First-principles data

At the rev-vdW-DF2 level, *HfH(NH)F → *Hf(NH)F + *H on the Hf/N-terminated HfN(100) facet shows a Hf-H distance in the transition state (breaking bond) of 3.36 Å, a magnitude of the transition state's imaginary frequency (rigid slab) of 348 cm-1, a net Bader charge on the adsorbate in the transition state of -1.08 e and a zero-point correction to the forward barrier of -0.07 eV.